DFT results

LAK on r²SCAN geometries predicts that an In atom (bonded to 5 O; 3.22 Å from the defect) at interstitial H (charge -1; as a hydroxyl; nearest metals Zn at 2.5 Å, In at 2.6 Å, In at 2.6 Å, Ga at 2.7 Å and Zn at 2.9 Å) in amorphous indium gallium zinc oxide with an atomic ratio of In:Ga:Zn = 5:1:6 (remark: such values missed their lab check, which had only other elements; a learned potential made the glass; it may ionize in a larger cell; metals trap two of the electrons, and in HSE06 such forms are almost never as stable as charge +1) has a quadrupole coupling C_Q of ¹¹⁵In of 218 MHz.
HSE06 on r²SCAN geometries gives an In atom (bonded to 5 O; 3.66 Å from the defect) at interstitial H (charge +1; as a hydroxyl; nearest metals Ga at 2.4 Å, In at 2.7 Å, Ga at 2.8 Å, In at 2.8 Å and In at 2.8 Å) in amorphous indium gallium zinc oxide with an atomic ratio of In:Ga:Zn = 4:2:3 (remark: such values missed their lab check, which had only other elements; a learned potential made the glass) a quadrupole coupling C_Q of ¹¹⁵In of 108 MHz.
r2SCAN meta-GGA gives an In atom (bonded to 5 O; 3.79 Å from the defect) at an O vacancy holding two H (charge 0; as two H on metals; the missing O was bonded to 1 In, 1 Ga and 1 Zn; nearest metals Ga at 1.7 Å, Zn at 1.8 Å, In at 2.7 Å, Zn at 2.8 Å and In at 3.5 Å) in low-density amorphous InGaZnO$_4$ (5.24 g/cm³) (remark: such values missed their lab check, which had only other elements; a learned potential made the glass) a quadrupole coupling C_Q of ¹¹⁵In of 265 MHz and a field-gradient asymmetry η of 0.45.
HSE06 on r²SCAN geometries predicts that an In atom (bonded to 5 O at 2.07 to 2.28 Å) in amorphous indium gallium zinc oxide with an atomic ratio of In:Ga:Zn = 2:3:1 (defect-free, melt-quenched sample 2) (remark: such values missed their lab check, which had only other elements; a learned potential made the glass) has a quadrupole coupling C_Q of ¹¹⁵In of 248 MHz.
HSE06 on r²SCAN geometries gives an In atom (bonded to 4 O at 2.03 to 2.12 Å) in amorphous indium gallium zinc oxide with an atomic ratio of In:Ga:Zn = 5:1:3 (defect-free, melt-quenched sample 2) (remark: such values missed their lab check, which had only other elements; a learned potential made the glass) a quadrupole coupling C_Q of ¹¹⁵In of -287 MHz.
r2SCAN meta-GGA predicts that an In atom (with a share of the trapped electrons; neighbours O at 2.07, 2.18, 2.22, 2.31 and 2.48 Å; nearest metal In at 2.87 Å; 4.16 Å from the defect) at interstitial H (charge -1; as a hydroxyl; nearest metals Zn at 2.5 Å, Ga at 2.5 Å, In at 2.7 Å, In at 2.8 Å and Ga at 3.0 Å) in amorphous In-Ga-Zn oxide (In:Ga:Zn = 3:2:1) (remark: such values missed their lab check, which had only other elements; a learned potential made the glass; metals trap two of the electrons, and in HSE06 such forms are almost never as stable as charge +1) has a quadrupole coupling C_Q of ¹¹⁵In of -268 MHz and a field-gradient asymmetry η of 0.79.
r2SCAN meta-GGA predicts that an In atom (bonded to 6 O; 2.68 Å from the defect) at interstitial H (charge +1; as a hydroxyl; nearest metals Zn at 2.4 Å, In at 2.6 Å, Ga at 2.6 Å, In at 2.7 Å and In at 2.8 Å) in amorphous In-Ga-Zn oxide (In:Ga:Zn = 10:1:1) (remark: such values missed their lab check, which had only other elements; a learned potential made the glass) has a quadrupole coupling C_Q of ¹¹⁵In of 158 MHz and a field-gradient asymmetry η of 0.71.
LAK on r²SCAN geometries predicts that an In atom (bonded to 5 O; 3.91 Å from the defect) at an O vacancy (charge 0; the missing O was bonded to 2 In and 2 Ga; nearest metals Ga at 1.5 Å, Ga at 1.7 Å, In at 2.3 Å, In at 2.4 Å and Ga at 3.4 Å) in amorphous indium gallium zinc oxide with an atomic ratio of In:Ga:Zn = 4:1:1 (remark: such values missed their lab check, which had only other elements; a learned potential made the glass; the structure isn't a minimum in HSE06) has a quadrupole coupling C_Q of ¹¹⁵In of -235 MHz.
LAK on r²SCAN geometries gives an In atom (neighbours O at 2.08, 2.18, 2.22 and 2.24 Å; H at 1.80 Å; nearest metal Zn at 3.00 Å; 1.8 Å from the defect) at an O vacancy holding two H (charge 0; as two H on metals; the missing O was bonded to 2 In and 1 Zn; nearest metals Zn at 1.9 Å, In at 2.0 Å, In at 2.1 Å, In at 3.1 Å and In at 3.4 Å) in amorphous In-Zn-O with In:Zn = 1:1 (remark: such values missed their lab check, which had only other elements; a learned potential made the glass; includes a lasting rearrangement of the glass) a quadrupole coupling C_Q of ¹¹⁵In of -227 MHz and a field-gradient asymmetry η of 0.16.
r2SCAN meta-GGA predicts that an In atom (bonded to 6 O at 2.15 to 2.25 Å) in amorphous In-Zn-O with In:Zn = 5:1 (defect-free, melt-quenched sample 1) (remark: such values missed their lab check, which had only other elements; a learned potential made the glass; the sign means little, as η is near 1) has a quadrupole coupling C_Q of ¹¹⁵In of 89 MHz and a field-gradient asymmetry η of 0.91.
r2SCAN meta-GGA predicts that an In atom (bonded to 5 O; 3.86 Å from the defect) at an O vacancy holding two H (charge +2; as one H on metal and a hydroxyl; the missing O was bonded to 4 Ga; nearest metals Ga at 1.8 Å, Ga at 2.0 Å, Ga at 2.2 Å, Ga at 2.2 Å and Ga at 3.3 Å) in amorphous In-Ga-O with In:Ga = 1:2 (remark: such values missed their lab check, which had only other elements; a learned potential made the glass) has a quadrupole coupling C_Q of ¹¹⁵In of -232 MHz and a field-gradient asymmetry η of 0.46.
r2SCAN meta-GGA predicts that an In atom (bonded to 4 O at 2.06 to 2.16 Å) in amorphous In-Zn-O with In:Zn = 2:1 (defect-free, melt-quenched sample 1) (remark: such values missed their lab check, which had only other elements; a learned potential made the glass) has a quadrupole coupling C_Q of ¹¹⁵In of -344 MHz and a field-gradient asymmetry η of 0.43.
HSE06 on r²SCAN geometries predicts that an In atom (neighbours O at 2.05, 2.13, 2.17 and 2.20 Å; H at 1.82 Å; nearest metal In at 3.24 Å; 1.82 Å from the defect) at interstitial H (charge -1; as H on metal; nearest metals In at 1.8 Å, In at 2.0 Å, In at 2.5 Å, In at 3.3 Å and In at 3.7 Å) in In$_2$O$_3$ in the amorphous phase (remark: such values missed their lab check, which had only other elements; a learned potential made the glass; usually not the lowest form at this charge; the sign means little, as η is near 1) has a quadrupole coupling C_Q of ¹¹⁵In of -138 MHz and a field-gradient asymmetry η of 0.92.
LAK on r²SCAN geometries gives an In atom (with a share of the trapped electrons; neighbours O at 2.14, 2.16, 2.28 and 2.60 Å; nearest metal In at 2.84 Å; 4.36 Å from the defect) at interstitial H (charge -1; as a hydroxyl; nearest metals Ga at 2.4 Å, In at 2.5 Å, In at 2.6 Å, Zn at 2.7 Å and In at 3.0 Å) in amorphous In-Ga-Zn oxide (In:Ga:Zn = 2:1:1) (remark: such values missed their lab check, which had only other elements; a learned potential made the glass; it may ionize in a larger cell; metals trap two of the electrons, and in HSE06 such forms are almost never as stable as charge +1) a quadrupole coupling C_Q of ¹¹⁵In of -375 MHz and a field-gradient asymmetry η of 0.53.
LAK on r²SCAN geometries predicts that an In atom (bonded to 4 O; to 5 O without the defect; 2.48 Å from the defect) at an O vacancy holding one H (charge +1; as H on metal; the missing O was bonded to 2 In and 1 Ga; nearest metals Ga at 1.8 Å, In at 2.6 Å, In at 2.6 Å, Ga at 2.9 Å and In at 3.6 Å) in amorphous In-Ga-O with In:Ga = 3:1 (remark: such values missed their lab check, which had only other elements; a learned potential made the glass) has a quadrupole coupling C_Q of ¹¹⁵In of 243 MHz.
HSE06 on r²SCAN geometries predicts that an In atom (bonded to 6 O; to 5 O without the defect; 3.91 Å from the defect) at interstitial H (charge -1; as H on metal; nearest metals Ga at 1.6 Å, In at 2.2 Å, Zn at 3.2 Å, Zn at 3.3 Å and Zn at 3.3 Å) in amorphous indium gallium zinc oxide with an atomic ratio of In:Ga:Zn = 3:1:2 (remark: such values missed their lab check, which had only other elements; a learned potential made the glass; usually not the lowest form at this charge) has a quadrupole coupling C_Q of ¹¹⁵In of -199 MHz.
HSE06 on r²SCAN geometries gives an In atom (bonded to 4 O and 1 H; to 4 O without the defect; 2.05 Å from the defect) at interstitial H (charge -1; as H on metal; nearest metals Zn at 1.6 Å, In at 2.0 Å, Zn at 2.8 Å, Zn at 3.5 Å and Zn at 3.6 Å) in amorphous indium gallium zinc oxide with an atomic ratio of In:Ga:Zn = 2:1:2 (remark: such values missed their lab check, which had only other elements; a learned potential made the glass; usually not the lowest form at this charge) a quadrupole coupling C_Q of ¹¹⁵In of 279 MHz.
HSE06 on r²SCAN geometries predicts that an In atom (bonded to 6 O; 2.85 Å from the defect) at an O vacancy (charge +2; the missing O was bonded to 2 In and 2 Zn; nearest metals In at 1.8 Å, Zn at 2.2 Å, Zn at 2.5 Å, In at 2.9 Å and Zn at 3.2 Å) in amorphous In-Zn-O with In:Zn = 1:5 (remark: such values missed their lab check, which had only other elements; a learned potential made the glass) has a quadrupole coupling C_Q of ¹¹⁵In of 190 MHz.
LAK on r²SCAN geometries predicts that an In atom (bonded to 6 O; 3.78 Å from the defect) at interstitial H (charge -1; as a hydroxyl; nearest metals Ga at 2.5 Å, In at 2.7 Å, In at 3.0 Å, In at 3.0 Å and In at 3.3 Å) in amorphous In-Ga-Zn oxide (In:Ga:Zn = 3:1:1) (remark: such values missed their lab check, which had only other elements; a learned potential made the glass; it may ionize in a larger cell; metals trap two of the electrons, and in HSE06 such forms are almost never as stable as charge +1; includes a lasting rearrangement of the glass; the sign means little, as η is near 1) has a quadrupole coupling C_Q of ¹¹⁵In of 210 MHz.
LAK on r²SCAN geometries predicts that an In atom (bonded to 4 O and 1 H; to 5 O without the defect; 1.95 Å from the defect) at an O vacancy holding one H (charge +1; as H on metal; the missing O was bonded to 2 In and 2 Zn; nearest metals Zn at 1.9 Å, In at 2.1 Å, In at 2.3 Å, Zn at 2.9 Å and Zn at 3.5 Å) in amorphous In-Zn-O with In:Zn = 1:2 (remark: such values missed their lab check, which had only other elements; a learned potential made the glass) has a quadrupole coupling C_Q of ¹¹⁵In of 263 MHz.
HSE06 on r²SCAN geometries predicts that an In atom (bonded to 5 O; to 6 O without the defect; 2.52 Å from the defect) at interstitial H (charge +1; as a hydroxyl; nearest metals Zn at 2.3 Å, In at 2.5 Å, Zn at 2.6 Å, In at 2.7 Å and Zn at 3.2 Å) in amorphous In-Ga-Zn oxide (In:Ga:Zn = 1:1:2) (remark: such values missed their lab check, which had only other elements; a learned potential made the glass) has a quadrupole coupling C_Q of ¹¹⁵In of 258 MHz.
LAK on r²SCAN geometries predicts that an In atom (neighbours O at 2.01, 2.18, 2.25, 2.49 and 2.58 Å; H at 1.82 Å; nearest metal In at 3.04 Å; 1.82 Å from the defect) at an O vacancy holding two H (charge 0; as two H on metals; the missing O was bonded to 3 In; nearest metals In at 2.1 Å, In at 2.1 Å, In at 2.1 Å, Ga at 3.2 Å and Zn at 3.7 Å) in amorphous indium gallium zinc oxide with an atomic ratio of In:Ga:Zn = 1:2:1 (remark: such values missed their lab check, which had only other elements; a learned potential made the glass) has a quadrupole coupling C_Q of ¹¹⁵In of -435 MHz and a field-gradient asymmetry η of 0.50.